tetragonal ordered Li₂Hg₀.₅Cd₀.₅SnS₄ [#81] / HSE06 / calculated Eg^SOC 2.96 eV
tetragonal B₅AsP₄(101) surface [#82] / r²SCAN+rVV10 / surface formation energy 2.31 J m⁻²
tetragonal SnNi₂Se₂ [#139] / r²SCAN+rVV10 / calculated density 7.18 g/cm^3 / energy relative to competing phases 250 meV atom⁻¹ / cohesive energy (E_coh) 3.87 eV/atom / D(EF) 0.58 per eV per atom
trigonal Al₇Si₁₆BC₁₆N₈ [#156], Sc at the Si position / r²SCAN, against HSE06's band edges / acceptor ionisation energy (EA − EV) 1.00 eV / depth ΔE of the deepest defect level from the closer of Ec and Ev 1.00 eV / acceptor-related emission peak energy 1.81 eV / classical barrier for nonradiative carrier capture 1.84 eV